Calculated properties

Calculations on an O atom (neighbours Zn at 1.90 Å (which has 4 O), In at 2.08 Å (4 O), In at 2.18 Å (5 O); 2.62 Å from the defect) at interstitial H (charge -1; as H on metal; nearest metals In at 1.9 Å, In at 2.1 Å, Ga at 3.1 Å, Ga at 3.1 Å and Zn at 3.4 Å) in reduced-density amorphous InGaZnO4 (ρ = 5.24 g cm⁻³) with HSE06 on r²SCAN geometries (remark: such values missed their lab check; a learned potential made the glass; usually not the lowest form at this charge; the sign means little, as η is near 1) yield an oxygen-17 quadrupolar coupling C_Q of -4.34 MHz and a quadrupolar asymmetry parameter ηQ of 0.92.